Computed values

Formula	Symmetry	Theory	Shear modulus [GPa]	Young's modulus [GPa]	Poisson ratio	Density [g/cm³]	Hydrostatic bulk modulus [GPa]	Universal anisotropy index	lab value
trigonal MgPd3Cu2	P-3m1, trigonal	r2SCAN	53.6	143	0.34	9.41	148	2.5	-
triclinic CrSi4O10	P-1, triclinic	r²SCAN+U	28.2	68.7	0.22	2.34	33.8	2.4	-
triclinic C34H42Cl2N2	P-1, triclinic	r²SCAN+rVV10	5.6	14.6	0.29	1.35	11.4	2.2	-
orthorhombic Ta5Au	Cmmm, orthorhombic	r2SCAN	67.3	182	0.35	17.2	207	0.41	-
Nb2RhZn	Pmmm	r2SCAN	70.6	189	0.34	9.38	192	3.4	-
tetragonal CaCu2As2	P4/nmm, tetragonal	r2SCAN	35.1	92.9	0.32	5.99	88.2	0.18	-
ScZrTa2C4	I4/mmm	r2SCAN	209	498	0.19	9.64	270	0.03	-
trigonal YPdPtAl	P-3m1, trigonal	r2SCAN	44.3	119	0.34	9.27	122	0.07	-
La5YIn6	Immm	r2SCAN	21.6	57.0	0.32	6.76	52.7	4.0	-
tetragonal CuAuGa2Te4	I-4, tetragonal	r²SCAN+rVV10	24.2	63.6	0.32	6.70	57.4	0.74	-
monoclinic ScHfCo	C2/m, monoclinic	r2SCAN	42.1	110	0.31	8.38	95.2	0.46	-
monoclinic GaMoO3	C2/c, monoclinic	r²SCAN+U	42.4	116	0.37	5.46	148	1.5	-
NbPd6Cu	P4/mmm	r2SCAN	67.8	182	0.34	11.2	190	1.3	-
tetragonal Mn2TiGa	P4/mmm, tetragonal	r2SCAN	73.7	180	0.22	6.95	106	0.96	-
rhombohedral MgNiCo3O8	R-3m, rhombohedral	r²SCAN+U	63.2	159	0.26	4.72	100	0.95	-
Sr2Bi2O5	P21/c	r2SCAN	31.1	79.2	0.27	7.24	52.9	0.91	Sr2Bi2O5 (phase not stated): density = 6.628 g/cm³ (from XRD lattice parameters)